Computed values

We ran r2SCAN+rVV10 on lanthanum indium antimonide (La4InSb2) (I-42d, #122) and found that its absolute value of eQV_zz/h at the indium nucleus is 3.36 MHz, its highest ν_NQR(In) is 0.561 MHz, its V_zz at the Sb nucleus is 7.12 ×10²¹ V/m², its η_Q(Sb) is 0.37, its absolute value of eQV_zz/h at the antimony nucleus is 93.5 MHz and its highest ν_NQR(Sb) is 27.3 MHz.
We ran r2SCAN+rVV10 on CuP4S3I (Cmce, #64) and found that its absolute value of eQV_zz/h at the iodine nucleus is 365 MHz and its highest ν_NQR(I) is 97.3 MHz.
When La2Rh4Ga3Al intermetallic (P-4m2, #115) is calculated with r2SCAN meta-GGA, the absolute value of eQV_zz/h at the aluminum nucleus is 1.06 MHz and the highest ν_NQR(Al) is 0.319 MHz.
When CsZnScTe2Se (Cmcm, #63) is calculated with r2SCAN+rVV10, the absolute value of eQV_zz/h at the zinc nucleus is 5.10 MHz, the highest ν_NQR(Zn) is 1.51 MHz, the V_zz at the Sc nucleus is 2.17 ×10²¹ V/m², the η_Q(Sc) is 0.38, the absolute value of eQV_zz/h at the scandium nucleus is 11.6 MHz and the highest ν_NQR(Sc) is 2.44 MHz.